Calculated properties

Calculations on one impact of a neutral 8 eV He atom on pristine W(100) (incident along the normal, on a line that passes 1.27 Å from W at the top and 1.01 Å from W 1.5 Å below the top, slab at 0 K, at the moment of the greatest force on the projectile) with r²SCAN molecular dynamics (remark: one trajectory, not a mean) yield a force acting on the projectile of 11.5 eV/Å, a projectile–nearest W distance of 1.46 Å, a projectile depth below the topmost host atom (negative if above) of -0.57 Å and an E_k(projectile) of 3.59 eV.
Calculations on one impact of a neutral 6.8 eV Xe atom on pristine Pt(111) (θ_i = 30° from the normal, impact parameters b_1 = 1.91 Å and b_2 = 0.58 Å (both top-layer Pt), T_s = 0 K, at F_max on the projectile) with r²SCAN molecular dynamics (remark: one trajectory, not a mean) yield a force acting on the projectile of 11.4 eV/Å, a projectile–nearest Pt distance of 2.17 Å, a projectile depth below the topmost host atom (negative if above) of -1.66 Å and an E_k(projectile) of 1.50 eV.
Calculations on one impact of a neutral 35 eV Ar atom on Br-terminated Si(100)-(2×1) (one Br per dimer atom) (incident along the normal, aimed at a point 0.1 Å from the middle of the widest gap between the top atoms, on a line that passes 1.90 Å from Si 1.2 Å below the top and 0.15 Å from Si 2.5 Å below the top, slab at 0 K, at the moment of the greatest force on the projectile) with r²SCAN molecular dynamics (remark: one trajectory, not a mean) yield a force acting on the projectile of 43.7 eV/Å, a projectile–nearest Si distance of 1.49 Å and an E_k(projectile) of 10.35 eV.